Simulation summary

| crystal | space group | case | functional | remark | result |
|---|---|---|---|---|---|
| Mo_W substitutional defect in amorphous W36Si14N50 | - | mean over sites | RPBE on r²SCAN geometries | not checked against measurements; a learned potential made the glass | formation energy of the substitutional atom, bulk Mo and W references -0.33 eV |
| RuAl (ruthenium monoaluminide) | Pm-3m | substitutional W impurity at the Al site, rich limits set by the pure elements or spontaneous vacancies, ignoring other compounds | PBEsol on r²SCAN geometries | not checked against measurements | heat of solution of bulk tungsten at the Ru-rich limit -0.92 eV; heat of solution of bulk tungsten at the Al-rich limit 0.33 eV |